OFR2 predicts that HfRhNiCu (Pmmm) has a mean atomic volume of 13.6 Å³/atom.
HSE06 predicts that W4CuGa (I422) has a mean atomic volume of 14.8 Å³/atom.
HSE06 gives dihafnium silicide (I4/mcm) (+2.4% biaxial strain parallel to (001)) a calculated band gap of 0.00 eV.
vdW-DF2 predicts that Cs2K2NaLi3Te4 (Fmm2) has a mean atomic volume of 36.6 Å³/atom.
r2SCAN-L predicts that Pt2CuAl3 (P-3m1) has a formation energy from the elements of -0.73 eV atom⁻¹.
PBEsol gives TiRu2RhAl2 (Cmmm) a lowest zone-center optical phonon frequency (negative if imaginary) of 135.0 cm^-1.
PBEsol0 predicts that β-BaZrP2O8 has a mean atomic volume of 14.8 Å³/atom.
B3LYP predicts that MgCd2Hg2Te5 (R3m) ((0001) in-plane biaxial strain of +2%, no out-of-plane cell relaxation) (remark: doubtful: the k-mesh, or the interpolation on it, may be too coarse) has a calculated minimum vertical band gap of 0.836 eV.
PET-OMat-S (machine-learned potential) gives Nb5Ru (Cmmm) a modulus of rigidity (Hill average) of 47.29 GPa, an E_VRH of 131.2 GPa, a VRH Poisson's ratio of 0.387, a longitudinal sound velocity v_l (polycrystalline) of 5.359 km s⁻¹, an aggregate shear-wave velocity V_S of 2.297 km s⁻¹ and a θ_D from elastic constants of 297.9 K.
r2SCAN-L predicts that In7AlN4P4 (P3m1) has a mean atomic volume of 19.8 Å³/atom.
HSE12s predicts that MgPdCuGa (F-43m) has a single-crystal elastic constant C44 of 66.33 GPa and a VRH Poisson's ratio of 0.339.
PET-OMat-S (machine-learned potential) gives HfZrSnC (P-3m1) a single-crystal elastic constant C44 of 88.99 GPa, a VRH Poisson's ratio of 0.245, a longitudinal sound velocity v_l (polycrystalline) of 5.081 km s⁻¹, an aggregate shear-wave velocity V_S of 2.954 km s⁻¹ and a θ_D from elastic constants of 373.4 K.